DFT results

With HSE06 on r2SCAN geometries, we obtain for an extra Sn atom in amorphous SiOₓ with x = 1.5 (charge 0, mean over cells) (remark: not checked against measurements; the glass is a bond-switching model; an electronic state is unsure) a barrier for 10 Å migration out of its deepest site of 1.65 eV.
With PBEsol on r2SCAN geometries, we obtain for an extra Ga atom in organosilicate glass (SiCOH) with two methyl groups to three Si (charge +1, mean over cells) (remark: not checked against measurements; the glass is a bond-switching model) a barrier for 10 Å migration out of its deepest site of 0.65 eV.
With DD-PBE0 on r2SCAN geometries, we obtain for one additional Cu atom in a low-density amorphous SiO2 network (charge +1, mean over cells) (remark: not checked against measurements; the glass is a bond-switching model) a barrier for 10 Å migration out of its deepest site of 0.78 eV.
With PBEsol on r2SCAN geometries, we obtain for Cu interstitial in a-Nb2O5 (charge +1, mean over cells) (remark: not checked against measurements; a learned potential made the glass) a barrier for 10 Å migration out of its deepest site of 0.68 eV.
Calculations on a single Na interstitial in silicon-rich amorphous SiN:H with 13% H content (charge 0, mean over cells) with PBEsol on r2SCAN geometries (remark: not checked against measurements; the glass is a bond-switching model; charge or spin leaves the guest in some cells; a lower path may be missing) yield a barrier for 10 Å migration out of its deepest site of 2.38 eV.
With DFT (r2SCAN), we obtain for Sc interstitial in a-Al2O3 (charge +3, mean over cells) (remark: not checked against measurements; a learned potential made the glass; a lower path may be missing) a barrier for 10 Å migration out of its deepest site of 3.98 eV.
Calculations on K interstitial in a-Si2N2O (charge +1, mean over cells) with DD-PBE0 on r2SCAN geometries (remark: not checked against measurements; a learned potential made the glass; the guest binds to a flaw of the glass in some cells) yield a barrier for 10 Å migration out of its deepest site of 5.06 eV.
With DFT (r2SCAN), we obtain for an extra Rh atom in amorphous HfSiO4 (charge 0, mean over cells) (remark: not checked against measurements; a learned potential made the glass; a lower path may be missing) a barrier for 10 Å migration out of its deepest site of 1.37 eV.